| Compound | Space group | Theory | Volume [Å³/atom] |
|---|---|---|---|
| Ba2PdZn4Si3 | P-4m2 | DFT-r2SCAN | 21 |